formula; symmetry; method; theoretical minimum direct energy gap [eV]
Rb2AlH4F; P4/mmm; HSE06; 3.59